DFT results

alpha-Al$_{2}$O$_{3}$ (R-3c, rhombohedral), nitrogen–carbon defect pair (N$_{\mathrm{O}}$–C$_{\mathrm{O}}$), charge +2, spin 1/2, about C1 symmetry, nucleus: Al with 5 O at 1.86 to 2.00 Å and 1 N at 1.96 Å, 2.86 Å from the atom with the most spin
functional: PBEsol on HSE06 geometries
net spin on the atom (in its Voronoi cell): 0.012 electrons

wurtzite BeO, substitutional nitrogen on the oxygen site (N$_{\mathrm{O}}$), in the growth that favours it most, with chemical potentials relative to the elements of -1.03 eV for N and -4.62 eV for O
functional: r2SCAN with HSE06 band edges
remark: an unsure finite-size correction; not checked against measurements
formation energy with Fermi level at valence band top (charge +5): 0.05 eV
formation energy with Fermi level at valence band top (charge +4): -0.12 eV
formation energy with Fermi level at valence band top (charge +3): -0.03 eV

sphalerite-type Ga$_{0.75}$Sc$_{0.25}$N with Lu occupying 16.7% of the cation sublattice, stress-free, one quasi-random Ga28Sc12Lu8N48 cell
functional: r2SCAN meta-GGA
remark: not checked against measurements
lattice constant a: 4.694 Å

Mo(110)-(2×1)-O (θ = 1/2, 3-fold hollow sites), O atom (in CHO2; bonded to C, and to Mo of the surface; accepting an H bond from O) of reacted HCOOH (split into CHO2 (on Mo) and H (on O)), coverage 0.89 per nm²
functional: PBEsol ΔSCF on r2SCAN+rVV10 geometries
remark: not checked against measurements; other products may be lower
core-level O 1s binding-energy shift (relative to O bonded to C in gaseous HCOOH, after adding the adsorbate-free surface's work function): -1.63 eV

SiOCH model surface of methylated a-SiO$_{2}$ (2.8 Si-CH$_{3}$/nm², 1.4 OH/nm²), reaction OH* + CF3COOH → O2CCF3* + H2O, 1.45 nm² cell, gas at 10 Pa
functional: transition-state theory on ωB97M-V//r2SCAN+rVV10
remark: not checked against measurements; one patch of a glass that a learned potential made; the slab may have a lower form
Arrhenius activation energy of desorption of the gaseous product (250 °C): 0.26 eV
log10 of the rate constant of desorption of the gaseous product in s⁻¹ (250 °C): 12.3

wurtzite-type AlN with lanthanum substituted on 8.33% of the cation sites, (0001) film at +3% biaxial strain, one quasi-random Al44La4N48 cell
functional: r2SCAN meta-GGA
remark: the same calculation in r2SCAN+rVV10 missed its lab check
electromechanical coupling kt²: 13.4 %

gaseous Nb(OMe)5
functional: PBE0-D3(BJ)
shortest Nb-O distance (centre to ligand): 1.883 Å
longest Nb-O distance (centre to ligand): 1.914 Å
intrinsic atomic orbital charge on the central Nb: 1.81 e
Bader charge on the central Nb: 2.86 e

vacuum-separated ZrO$_{2}$ (001) slab containing 6 cation planes and constructed from the non-centrosymmetric orthorhombic structure (space group Pca2_1), polar axis c, at +3% biaxial strain, with 1 × (OH⁻ added on the positive face and H⁺ added on the negative face) per 28 Å² cell
functional: r2SCAN+rVV10
remark: not checked against measurements
mean bond length of OH bound to 2 cations (at the polarization's negative face): 2.22 Å
mean Bader charge of OH bound to 2 cations (at the polarization's negative face): -0.69 e

wurtzite ZnO with Mg on 33.3% of the cation sites, (0001) film at -2% biaxial strain, one quasi-random Zn32Mg16O48 cell, single domain
functional: r2SCAN meta-GGA
remark: not checked against measurements
piezoelectric constant e33: 1.11 C/m²
piezoelectric constant e31: -0.73 C/m²
piezoelectric constant e15: -0.56 C/m²
piezoelectric constant e31,f of a clamped film: -1.24 C/m²

Zn substituting for Ni at the Σ3 (112)[1-10] symmetric tilt grain boundary in NiAl with the CsCl structure, substituting for Ni 2.4 Å from the boundary plane, one solute atom per 0.80 nm²
functional: r2SCAN meta-GGA
remark: not checked against measurements
segregation energy from a substitutional site in bulk NiAl (negative if bound): 0.08 eV

amidinate ligand transfer to the Rh(111) surface (AlH$_{2}$(Me-amd)* → AlH$_{2}$* + Me-amd*), Me-amd: N,N'-dimethylacetamidinate
functional: harmonic transition-state theory on r2SCAN+rVV10//rev-vdW-DF2
remark: the same calculation in rev-vdW-DF2 missed its lab check on barriers; the slab's lower magnetic state isn't used
log10 of the reaction probability per collision from the gas (300 °C): 0.0

rupture of the Si–N bond of Si(NHSiH$_{3}$)$_{2}$F-NHSiH$_{3}$ (a model cluster for silicon nitride) by a water molecule with the aid of the F⁻ anion in aqueous solution, 3 further explicit waters, etchant at 1 mol/L, associative path
functional: ωB97M-V/SMD//B3LYP-D4
remark: this method missed its lab check
electronic energy of the reactant complex relative to the separated reactants: -40.1 kJ/mol
electronic energy of the first transition state relative to the separated reactants (Si-O forms and H transfer): -9.1 kJ/mol
electronic energy of the first intermediate relative to the separated reactants (adduct): -36.8 kJ/mol
electronic energy of the second transition state relative to the separated reactants (2 H transfers): -5.1 kJ/mol
electronic energy of the second intermediate relative to the separated reactants (adduct): -60.9 kJ/mol
electronic energy of the third transition state relative to the separated reactants (Si-N breaks): -55.4 kJ/mol

non-crystalline In-Zn oxide of metal composition In:Zn = 1:5, Zn atom (bonded to 4 O; to 5 O without the defect; 2.06 Å from the defect) at an O vacancy (charge 0; the missing O was bonded to 4 Zn; nearest metals Zn at 1.7 Å, Zn at 1.9 Å, Zn at 2.1 Å, Zn at 2.8 Å and Zn at 2.9 Å)
functional: HSE06 on r2SCAN geometries
remark: such values missed their lab check; a learned potential made the glass; it may ionize in a larger cell
quadrupole coupling C_Q of ⁶⁷Zn: -12.8 MHz

isolated neutral H–I atom pair, lowest electronic state found, positive if the I end is positive
functional: scalar-relativistic r2SCAN
dipole moment (0.6 Å apart): -0.57 D
dipole moment (0.7 Å apart): -0.72 D
dipole moment (0.8 Å apart): -0.75 D
dipole moment (0.9 Å apart): -0.71 D
dipole moment (1 Å apart): -0.65 D
dipole moment (1.1 Å apart): -0.59 D

amorphous indium gallium zinc oxide with an atomic ratio of In:Ga:Zn = 1:3:6, Zn atom (bonded to 4 O; 3.61 Å from the defect) at an O vacancy (charge 0; the missing O was bonded to 1 Ga and 3 Zn; nearest metals Zn at 1.5 Å, Zn at 1.6 Å, Zn at 1.9 Å, Ga at 2.6 Å and Zn at 3.1 Å)
functional: LAK on r2SCAN geometries
remark: such values missed their lab check; a learned potential made the glass; includes a lasting rearrangement of the glass
quadrupole coupling C_Q of ⁶⁷Zn: 29.5 MHz

tetragonal rutile SnO$_{2}$, substitutional fluorine on the oxygen site (F$_{\mathrm{O}}$)
functional: DD-RSH-CAM + a hydrogenic model with r2SCAN's band mass
remark: the host's gap may be too wide; this method missed its lab check
transition level above valence band (+1/0): 4.12 eV
transition level below conduction band (+1/0): 0.03 eV

L12 LaSn3 (Pm-3m)
functional: r2SCAN meta-GGA
remark: not checked against measurements; the lattice has imaginary phonons at 295 K in one or more functionals
share of the projected density of states at the Fermi level (Sn d orbitals): 2 %

c-Si, zinc–antimony defect pair (Zn$_{\mathrm{Si}}$–Sb$_{\mathrm{Si}}$), charge 0, spin 1/2, about Cs symmetry, nucleus: Zn with 3 Si at 2.32 to 2.40 Å and 1 Sb at 2.57 Å, part of the defect, 2.39 Å from the atom with the most spin
functional: PBEsol on HSE06 geometries
remark: probably depends on the cell's size
quadrupole coupling eQVzz/h of ⁶⁷Zn: -22.7 MHz
net spin on the atom (in its Voronoi cell): 0.083 electrons

the reaction N2H4* → 2 NH2* on Ir(111) precovered with 7.8 NH per nm², 1.03 nm² cell
functional: rev-vdW-DF2
remark: this method missed its lab check on clean surfaces' barriers; the barrier may be too high, as the path starts above the reactants' lowest state; the layer rearranges into a higher form than its reference, and a lower one may exist
reverse activation barrier from the separately adsorbed products: 1.31 eV
energy of the transition state less that on the clean surface, both relative to the gas: 1.28 eV

gas-phase DI process e⁻ + CHF$_{2}$CH$_{2}$ → 2e⁻ + CHF$_{2}$⁺ + CH$_{2}$, parent molecule: 2,2-difluoroethyl radical
functional: r2SCAN-D4//ωB97X-D3(BJ)
remark: not checked against measurements
thermochemical threshold energy at 0 K: 12.98 eV

CH$_{3}$ on beta-Si$_{3}$N$_{4}$ (0001) having 6.0 NH$_{2}$/nm² plus 6.0 NH/nm², coverage 0.67 per nm², intact
functional: RPBE-D3//r2SCAN+rVV10
remark: not checked against measurements
adsorption energy (negative if bound): -0.17 eV

oxygen vacancy in amorphous mixed Ga–Zn oxide, metal ratio Ga:Zn = 2:1, 168-atom sample no. 5, Fermi level at the conduction band minimum, against ½O2
functional: r2SCAN meta-GGA
remark: a learned potential made the glass; not checked against measurements
formation energy at the most stable site (charge +2): 3.08 eV

NbC (Fm-3m, cubic), vacancy-mediated cobalt diffusion, on C's site, paired with a vacancy of C
functional: optB86b-vdW on r2SCAN geometries
remark: the same calculation in r2SCAN missed its lab check
activation energy of diffusion at a fixed vacancy concentration: 2.37 eV

oxygen vacancy with incorporated nitrogen near the interface between amorphous Al$_{2}$O$_{3}$ and the amorphous InGaZnO$_{4}$ beneath it, 2.4 Å into the amorphous InGaZnO4 from interface 1
functional: HSE06 hybrid DFT
remark: one site in one model; a nearby site is lower; a lower state of another sort isn't counted; a lower structure may be missing; includes a wider rearrangement of the stack; not checked against measurements
binding energy (positive if bound) relative to a free N atom (charge +2 before and after): 2.73 eV